Computed values

Task: estimate the r2SCAN+rVV10 result for a C atom (bonded to 3 H and Al; one of 3 alike) of intact adsorbed AlMe3 on amorphous SiO2 with 4.1 Si-CH3 per nm² (coverage 0.69 per nm²) (remark: one small patch, and a learned potential made the glass; at best metastable, as a reacted form is lower).
Answer: bond length C-H 1.10 Å, bond length C-Al 1.98 Å and height above the adsorbate-free surface's top heavy atom 0.7 Å

Task: estimate the detailed balance with unit sticking on rev-vdW-DF2 result for MoI4* on Si-terminated Mo5Si3(110) (remark: this method missed its lab check on binding energies; some starts fell apart, so it may be short-lived).
Answer: log10 of the desorption rate constant in s⁻¹ (200 °C) -19.8, log10 of the desorption rate constant in s⁻¹ (300 °C) -13.1 and log10 of the desorption rate constant in s⁻¹ (400 °C) -8.5

Task: estimate the ωB97X-D3(BJ) result for gaseous ZrMe2⁻ (doublet, anion of: dimethylzirconium).
Answer: Hirshfeld charge on the Zr atom -0.20 e, Hirshfeld charge on each methyl ligand -0.40 e, Hirshfeld spin population on the Zr atom 0.98 and Hirshfeld spin population on each methyl ligand 0.01

Q: What does rev-vdW-DF2 give for atomic S adsorbed on bare C54-TiSi2(001) (adsorbate surface density 0.64 × 10¹⁸ m⁻²) (remark: not checked against measurements; the thin slab distorts; the surface is metastable, as it has a lower form)?
A: The adsorption energy (negative if bound) is -5.41 eV.